DFT results

| formula | space group | case | method | remark | result | experimental value |
|---|---|---|---|---|---|---|
| β-MoB | Cmcm | spin-orbit: if heavy | r2SCAN | - | Allen-Dynes logarithmic average frequency ω_ln (r2SCAN, any SOC correction included) 30.2 meV; intrinsic London penetration depth from r²SCAN, with any correction for spin-orbit coupling 36 nm; clean-limit coherence length (r2SCAN, with any SOC correction) 133 nm; r2SCAN pairing gap variation over the Fermi surface, with spin-orbit correction if any 56 %; r2SCAN λ⟨ω²⟩ with spin-orbit correction where applied 858 meV² | - |
| GeV2O4 | Fd-3m | temperature: 300, mass of: Ge, mass: 28.1 | Boltzmann equation in r²SCAN+U, with Ge's mass set to 28.1 | without scattering by spins | directionally averaged κ_L at 300 K from the r2SCAN+U phonon BTE with one element's mass altered 44.04 W m⁻¹ K⁻¹; largest principal value of the r2SCAN+U BTE lattice thermal conductivity tensor at 300 K after mass substitution on one element 44.04 W m⁻¹ K⁻¹; r2SCAN+U BTE phonon thermal conductivity κ_ph in the direction of poorest heat conduction at 300 K, with one element's atomic mass changed 44.04 W m⁻¹ K⁻¹; κ_L,max/κ_L,min at 300 K with the mass of one element modified (r²SCAN+U, BTE) 1.00; average κ_L without isotope scattering at 300 K (r2SCAN+U BTE, one element's mass changed) 44.30 W m⁻¹ K⁻¹; a-axis phonon thermal conductivity κ_ph at T = 300 K (Boltzmann transport, r2SCAN with Hubbard U, one element's mass artificially changed) 44.04 W m⁻¹ K⁻¹ | - |
| Na6LiSc14As7S14 | R-3 | (12-35) surface | r2SCAN | - | surface energy σ 0.7 J/m^2 | - |
| SiC3 | Pnnm | - | r²SCAN+rVV10 | - | density ρ 2.83 g/cm³; E_compound − E_competing phases 283 meV/atom; energy of cohesion 6.87 eV/atom; total density of states (TDOS) at E_F 0.06 per eV per atom | - |
| TiAuIn | F-43m | temperature: 300 | Boltzmann equation in r²SCAN | - | isotropic average of the lattice thermal conductivity tensor at 300 K (Boltzmann transport, r2SCAN meta-GGA) 13.18 W m⁻¹ K⁻¹; smallest principal value of the lattice thermal conductivity tensor at 300 K from the Boltzmann transport equation with r²SCAN 13.18 W m⁻¹ K⁻¹; ratio of maximum to minimum directional lattice thermal conductivity at 300 K from the Boltzmann transport equation with the r2SCAN functional 1.00; mean relative phonon linewidth at 300 K (BTE, r2SCAN) 0.80 %; wave-like tunneling fraction of the lattice thermal conductivity at 300 K from the Boltzmann transport equation with r2SCAN 1.00 % | - |
| (11-21) WC-type VN surface | - | - | r2SCAN | - | WF 3.3 eV | VN (Fm-3m): work function 3.56 eV |
| ScTaN2 | P63/mmc | (0001) surface | r2SCAN | - | WF 3.5 eV | - |
| Ra2AuO4 | I4/mmm | - | r2SCAN | - | formation energy per atom -1.7 eV/atom | - |
| (NO)(PF6) | R3m | - | HSE06 | - | calculated minimum direct band gap 4.13 eV | - |
| SrPtO2 | Pmmm | - | r2SCAN | - | total magnetic moment per atom 0.0 μ_B/atom | - |
| Ti2InO | P63/mmc | spin-orbit: if heavy | r²SCAN with the coupling to phonons | - | linear specific heat coefficient γ_el (r2SCAN, incl. any SOC correction) 13.92 mJ/(mol K²) | - |
| ordered MgGa0.75Al0.25 | I4/mcm | - | r2SCAN | - | formation energy per atom -0.1 eV/atom | - |